Computed values

magnesium phosphide MgP<sub>4</sub> in P2<sub>1</sub>/c; r2SCAN; mass per unit volume 2.49 g/cc; ΔE vs. competing phases -111 meV per atom; cohesive energy (E<sub>coh</sub>) 3.45 eV/atom [measured: density 2.56 g/cm³ (CdP4 type, powder, directly measured density)]
Mg<sub>2</sub>Sr Laves phase; r2SCAN; photon-energy span of the hyperbolic band 0.00 eV; CIE 1976 a,b chroma 9; L* 87; red–green coordinate a* 8; CIE 1976 colour parameter b* 4; smallest eigenvalue of the plasma frequency tensor 3.45 eV
Ti-Zn-Bi compound Ti<sub>5</sub>ZnBi<sub>3</sub> in P6<sub>3</sub>/mcm; r²SCAN+rVV10; total magnetic moment per atom 0.00 μ_B/atom
wadeite-type K<sub>2</sub>O<sub>9</sub>Si<sub>4</sub>; r2SCAN; mass per unit volume 3.08 g/cc; ΔE vs. competing phases -6 meV per atom; cohesive energy (E<sub>coh</sub>) 5.93 eV/atom [measured: K2O9Si4 (amorphous): density 2.387 g/cm³]
BaS<sub>3</sub>Si in P6<sub>3</sub>/mmc; r2SCAN; total magnetic moment per atom 0.00 μ_B/atom
sodium lithium niobium selenide NaLi<sub>2</sub>NbSe<sub>4</sub> in P-1; r²SCAN+rVV10; enthalpy of formation -1.15 eV/atom
BaGaOSb in Pmn2<sub>1</sub>, no spin; r2SCAN; enthalpy of formation -1.59 eV/atom
ordered K<sub>0.5</sub>Li<sub>0.5</sub>CdBi in P-3m1; r2SCAN; theoretical band gap 0.00 eV
potassium titanium oxide K<sub>2</sub>TiO<sub>3</sub> in Cmc2<sub>1</sub>; r2SCAN; average volume per atom 19.0 Å³ per atom
Li-Ir-Pt compound Li<sub>4</sub>IrPt<sub>3</sub> in P-6m2; PBEsol; electron-phonon resistivity at 300 K 6.0 μΩ·cm
Heusler AlPd<sub>2</sub>Sc; r2SCAN; enthalpy of formation -0.96 eV/atom
LiPS<sub>4</sub>Zn in I-4; HSE06; theoretical smallest direct band-gap energy E<sub>g</sub>,dir 4.26 eV
B<sub>2</sub>C<sub>6</sub>Ca in P6/mmm; r²SCAN+rVV10, for the best-conducting or the mean polarisation; first plasmon energy E<sub>p</sub> (best-conducting or mean polarisation) 3.47 eV
NaLuS2 in R-3m; HSE06; theoretical band gap 3.30 eV
actinium carbide AcC<sub>2</sub> in I4/mmm; r2SCAN; theoretical band gap 0.00 eV
FSbSeSr in P4/nmm; r²SCAN+rVV10; total magnetic moment per atom 0.00 μ_B/atom
As<sub>2</sub>K<sub>2</sub>PtS<sub>6</sub> in P-3; r2SCAN; total magnetic moment per atom 0.00 μ_B/atom
indium zirconium bromide In<sub>2</sub>ZrBr<sub>6</sub> in I4/m; r²SCAN+rVV10 with independent particles and HSE06's gap, at 589 nm; refractive-index anisotropy Δn at 589 nm (when below the direct energy gap) 0.013; index of refraction at λ = 589 nm (if hν is below the direct bandgap) 2.39
PdPtPo2 in P-3m1; PBE; average volume per atom 24.1 Å³ per atom
Nowotny–Juza AsCdLi, temperature: 300, grain: 50; r2SCAN; phonon thermal conductivity κ<sub>ph</sub> in the direction where it is highest, from the Boltzmann equation with r2SCAN at 300 K 7.51 W/mK; Tr(κ<sub>L</sub>)/3 of the isotopically pure material at 300 K (BTE, r2SCAN functional) 7.70 W/mK; fractional four-phonon contribution to the inverse lifetime of heat-carrying phonons at 300 K from Boltzmann transport theory at the r2SCAN level 22 %; phonon mean free path at which the normalized cumulative κ<sub>L</sub> reaches 0.5 (BTE with r2SCAN, T = 300 K) 262.8 nm; BTE-calculated LTC along the a axis at 300 K using r2SCAN 7.51 W/mK; component of the lattice thermal conductivity tensor along b at 300 K (DFT-r2SCAN, BTE) 7.51 W/mK
YSF in P63/mmc; r2SCAN; mass per unit volume 3.92 g/cc; ΔE vs. competing phases 40 meV per atom; cohesive energy (E<sub>coh</sub>) 5.96 eV/atom [measured: density 3.93 g/cm³ (hexagonal β, 293 K, directly measured, not X-ray, direct density measurement)]
SrAl2I8 in P2/c; r²SCAN+rVV10; total magnetic moment per atom 0.00 μ_B/atom
Sc2Ge2O7 in I-42d; r²SCAN, of the electrons alone, at long wavelengths; optical index n 2.096; birefringence 0.001 [measured: Sc2Ge2O7 (C2/m): refractive index 1.847]
K-Pt-Al compound KPt<sub>3</sub>Al<sub>2</sub> in P6/mmm; PBEsol; electron-phonon resistivity at 300 K 11.3 μΩ·cm
AlB2-type B<sub>2</sub>Be; linear response in LDA; maximum Stoner factor 0.34
CsP₃Zn₄ in #123; r2SCAN; enthalpy of formation -0.42 eV/atom
Li-Ga compound Li<sub>5</sub>Ga<sub>4</sub> in P-3m1; r2SCAN; electron-phonon resistivity at 300 K 13.0 μΩ·cm
BaCaH2I2 in P4mm; rev-vdW-DF2; average volume per atom 26.0 Å³ per atom
rubidium silver chloride Rb<sub>2</sub>AgCl in Cmcm; r2SCAN; mass per unit volume 3.37 g/cc; ΔE vs. competing phases 61 meV per atom; cohesive energy (E<sub>coh</sub>) 2.47 eV/atom; density of states at the Fermi energy 0.13 per eV per atom
Ge<sub>3</sub>HgTe<sub>4</sub> in Pm-3m; r²SCAN+rVV10; enthalpy of formation -0.03 eV/atom
AuSH in Aem2; HSE06 with spin-orbit coupling; α<sub>R</sub> (VBM, HSE06) 0.12 eV Å; HSE06 overall share of conduction-band-edge spins along a single axis 93 %; HSE06+SOC band gap indirectness (E<sub>dir</sub> − E<sub>g</sub>) 0.14 eV; overall proportion of VBM spin polarization along one axis from HSE06 99 %; valence-band-edge valley splitting calculated with HSE06 0.000 meV
barium calcium rhodium hydride BaCa<sub>3</sub>Rh<sub>3</sub>H<sub>12</sub> in R-3m; PBEsol; mass per unit volume 4.78 g/cc; density of states at the Fermi energy 0.15 per eV per atom